First-principles data

TaB2 (P6/mmm), F hopping between interstitial positions, slowest axis ∥ [001] | r2SCAN + harmonic transition-state theory (remark: not checked against measurements; the real crystal is probably full of vacancies, unlike this ideal one; most of the impurity would be trapped at vacancies, so a measured diffusivity would be lower) | log₁₀[D(100 °C)/(m² s⁻¹)]: -20.6 | log₁₀[D(400 °C)/(m² s⁻¹)]: -14.0 | log₁₀[D(800 °C)/(m² s⁻¹)]: -10.9 | Arrhenius activation energy E_a of diffusion at 400 °C: 1.10 eV | common logarithm of the diffusion frequency factor D₀ in m²/s at 400 °C: -5.7
Si2N2O (Cmc2_1), P_Si-P_Si, charge +1, spin 1/2, about C1 symmetry, nucleus: N with 1 P at 1.67 Å and 2 Si at 1.75 Å, 1.67 Å from the atom with the most spin | r2SCAN on HSE06 geometries (remark: this charge is never the stable one) | C_Q(¹⁴N): -2.82 MHz | N↑ − N↓ in the atom's Voronoi cell: 0.066 electrons
added oxygen atom in amorphous Pd80Si20, in one cell, at the highest saddle of the easiest endless path, with nearby atoms Pd 2.04, Pd 2.04, Pd 2.08, Pd 2.25 Å away, without zero-point energy | PBEsol on rescaled r2SCAN geometries (remark: not checked against measurements; for H in metallic glasses such barriers are mostly above the measured ones; a learned potential made the glass) | activation energy of permeability (per atom, from triplet-state O2 gas): 0.71 eV | activation energy for diffusion: 1.37 eV
β-Si3N4(0001) with 6.0 OH and 6.0 NH per nm², etch step (*N)2(*NH)Si(OH) + HF(g) + NH3(g) → (*N)(*NH)SiF(OH) + *NH + NH3(g) (HF breaking the Si-N back bond (to *N), with NH3 as the proton's relay), 1.50 nm² cell | HSE06-D3(BJ)//r2SCAN+rVV10 (remark: not checked against measurements; a better way to the gas may need less; the surface is metastable, as it has a lower form) | desorption energy E_des of the volatile product: 0.34 eV
Ni diffusion along the Σ5(210)[001] STGB in fcc Rh | DFT-r2SCAN (remark: this method missed its lab check) | E_a along [001], with any defect formation energy included: 1.51 eV | E_a along [1-20], with any defect formation energy included: 2.15 eV | change in diffusion activation energy from bulk to boundary (direction of lowest activation energy): -1.92 eV | activation energy in the easiest direction minus the bulk value, plus the segregation energy: -2.11 eV
rhombohedral LaAlO3 (R-3c), N on O's site next to Si on Al's site, charge +4, C1 symmetry, local vibrational mode: the 4th highest of 5 found about its light atoms | DFT-r2SCAN (remark: its lab check passed, but had no case like this) | harmonic vibrational frequency: 934 cm-1 | harmonic frequency ω with nitrogen-15 substituted for the defect's nitrogen-14 atom: 924 cm-1
monoclinic HfO2 (P21/c), In on Hf's site next to interstitial Cu, charge +1, spin 1/2, about C1 symmetry, nucleus: Hf with 7 O at 2.04 to 2.25 Å, 3.78 Å from the atom with the most spin | DD-PBE0 on HSE06 geometries (remark: hardly checked against measurements for such a metal; the isotropic part lacks core polarization) | Hf-177 isotropic HFCC: 3.07 MHz | ¹⁷⁷Hf anisotropic hyperfine parameter b (A∥ = a + 2b): 0.75 MHz
CuAu-type InGaAs2, C_As-Te_As, In and Ga in alternate (001) planes (the real alloy is mostly random), charge 0, Cs symmetry, atom: the defect's C, with 2 Ga and 2 In as neighbours | DFT-r2SCAN | on-site force constant along the stiffest axis (all other atoms fixed): 13.6 eV/Å² | middle eigenvalue of the on-site force-constant matrix with all other atoms held fixed: 12.3 eV/Å² | self-force constant along the softest principal axis with the rest of the lattice frozen: 11.3 eV/Å²
amorphous oxide with a metal composition of In:Ga:Zn = 2:3:1, Ga atom (bonded to 5 O; 3.16 Å from the defect) at an O vacancy (charge 0; the missing O was bonded to 1 In and 2 Ga; nearest metals Ga at 1.6 Å, In at 1.7 Å, Ga at 2.8 Å, Ga at 3.2 Å and Ga at 3.6 Å) | LAK on r2SCAN geometries (remark: such values missed their lab check; a learned potential made the glass; includes a lasting rearrangement of the glass) | ⁷¹Ga quadrupole coupling constant (C_Q): 15.2 MHz
Al2O3/Si(001), Si atom (bonded to 1 H at 1.67 Å and 4 Si at 2.35 to 2.53 Å; bonded to the added H; 8.4 Å into the Si from the interface) at interstitial H (charge -1; 7.4 Å into the Si from the interface) in a stack | r2SCAN ΔSCF on HSE06 geometries (remark: atoms' shifts narrowly missed their lab check; one small model of the interface; the frozen core made Si's shifts 12% too large in test molecules) | ΔE_B(Si 2p) referenced to the mean E_B inside the Si without the defect: -0.45 eV
amorphous InGaO_x (In/Ga = 1/1), In atom (neighbours O at 2.07, 2.07, 2.10 and 2.19 Å; H at 1.90 Å; nearest metal Ga at 3.29 Å; 1.9 Å from the defect) at an O vacancy holding two H (charge 0; as two H on metals; the missing O was bonded to 3 In and 1 Ga; nearest metals In at 1.9 Å, In at 2.1 Å, Ga at 2.4 Å, In at 2.5 Å and In at 3.9 Å) | DFT-r2SCAN (remark: such values missed their lab check, which had only other elements; a learned potential made the glass; the sign means little, as η is near 1) | ¹¹⁵In C_Q: -173 MHz | η (EFG): 0.95
a-InGaZnO4 surface at a coverage of 6.9 OH/nm², band of the bend of OH bonded to Ga and In (the lower in wavenumber of 2 such; one mode per cell) at the reacting site after the step O-H* + O-MoO2Cl* → (O)2MoO2* + HCl (earlier: MoO2Cl2 binds at O-H and loses Cl as HCl), supercell cross-section 1.2 nm² | r2SCAN+rVV10 (remark: not checked against measurements; one small patch, and a learned potential made the glass; the product may have lower forms) | per-cell infrared absorption intensity for light polarized normal to the surface: 3.4 km/mol
zinc-blende SiGe (F-43m), Tc on Si's site, an ordered alloy, charge 0, spin 1/2, about D2d symmetry, nucleus: Ge with 3 Si at 2.40 to 2.41 Å and 1 Tc at 2.42 Å, 2.42 Å from the atom with the most spin, mean of 4 alike | r2SCAN on HSE06 geometries | N↑ − N↓ in the atom's Voronoi cell: -0.020 electrons
the gas-phase silylation TaI5 + SiHCl3 → Ta(SiCl3)I4 + HI | r2SCAN-D4//ωB97X-D3(BJ) (remark: not checked against measurements) | enthalpy of the singlet transition state relative to the separated reactants at 298 K: 113.3 kJ mol⁻¹
(111) face of bare platinum, ordered monolayer of the amine C12H27N (R-NH2 → RNH2*, R = dodecyl) | BEEF-vdW on rev-vdW-DF2 geometries (remark: this kind of calculation missed its lab check) | molecular areal density of lowest energy per molecule (candidates 3.75, 4.28 and 5): 3.75 molecules/nm²
HfZrO4 (Pc), Al_Zr-Ga_Hf, polar orthorhombic phase, Hf and Zr in alternate (001) planes, charge -1, spin 1/2, about C1 symmetry, nucleus: Al with 6 O at 1.92 to 2.00 Å, part of the defect, 1.95 Å from the atom with the most spin | PBEsol on HSE06 geometries (remark: this charge is never the stable one) | aluminum-27 nuclear quadrupole coupling eQV_zz/h: 2.92 MHz | N↑ − N↓ in the atom's Voronoi cell: -0.006 electrons